DFT results

Formula, Symmetry, Method, Cell volume per atom [A^3/atom]
Ti3Mo2Ge3C8, #156, BEEF-vdW, 13